First-principles data

(0001) surface of α-Al2O3 with 0.7 HF per nm² adsorbed on the clean surface, cell area 1.37 nm² | r2SCAN+rVV10 (remark: from a provisional projection) | mean F-Al ICOHP for added F bonded to 1 Al: -7.65 eV | mean F-Al bond order (ICOBI) for added F bonded to 1 Al: 0.64
initially bare AlN(10-10), after adsorbing 4.3 HF per nm², 0.93 nm² cell | r2SCAN+rVV10 (remark: from a provisional projection) | mean F-Al ICOHP for added F bonded to 1 Al: -7.62 eV | mean F-Al bond order (ICOBI) for added F bonded to 1 Al: 0.61
bare Al(100) following fluorine adsorption, 9.4 × 10¹⁴ cm⁻² F added, cell area 1.27 nm² | r2SCAN+rVV10 (remark: a rebuilt layer, which a real surface needn't reach; from a provisional projection) | ⟨ICOHP⟩ of F–Al bonds for an added F atom bound to 2 Al with at least one of them over 0.6 Å higher than itself: -4.98 eV | mean ICOBI bond order of F–Al bonds for an added F atom bound to 2 Al with at least one of them over 0.6 Å higher than itself: 0.37